Computed values

## SiCl4_ad on the CoSi(100) facet terminated by both Co and Si and already bearing Cl adatoms at an areal density of 6.8 nm⁻², A = 1.17 nm²
r²SCAN+rVV10//rev-vdW-DF2 results
remark: the same calculation in rev-vdW-DF2 missed its lab check on clean surfaces; the slab's lower magnetic state isn't used
adsorption energy (negative if bound): -0.40 eV

## clean Cu(111), In atom (bonded to 3 C, and to 3 Cu of the surface) of intact adsorbed (3-dimethylaminopropyl)dimethylindium, coverage = 1.14/nm2
r²SCAN ΔSCF on r²SCAN+rVV10 geometries results
remark: its lab check passed, but had no case like this; partly dissociated, with a bond stretched by over 18%; its calibration, in a metal, may not carry over; at best metastable, as a reacted form is lower
core-level In 3d5/2 binding energy (from the Fermi level, calibrated to one measured line): 443.07 eV

## hexagonal La2O3 (space group P-3m1), Si on La's site, charge 0, spin 1/2, about Cs symmetry, nucleus: O with 4 La at 2.33 to 2.44 Å, 2.44 Å from the atom with the most spin, mean of 2 alike
PBEsol on HSE06 geometries results
remark: this charge is never the stable one; probably depends on the cell's size
isotropic ¹⁷O hyperfine coupling a: -0.22 MHz
axial ¹⁷O hyperfine coupling b (A∥ = a + 2b): -3.22 MHz
quadrupole coupling eQVzz/h of ¹⁷O: 0.86 MHz
net spin on the atom (in its Voronoi cell): 0.068 electrons

## α-germanium, (Va(Ge)–As(Ge)) defect complex, total magnetization (μB): 1 for q = -2, 0 for q = -3
DD-r²SCAN results
remark: less sure for a partly filled level; depends on the cell's size; such values missed their lab check
relaxation energy (charge -2, from the geometry of charge -3): 0.04 eV
Huang Rhys factor (charge -2, from the geometry of charge -3): 3.4
effective phonon energy (charge -2, along the -2/-3 configuration coordinate): 13 meV
relaxation energy (charge -3, from the geometry of charge -2): 0.05 eV
Huang Rhys factor (charge -3, from the geometry of charge -2): 3.7
effective phonon energy (charge -3, along the -2/-3 configuration coordinate): 14 meV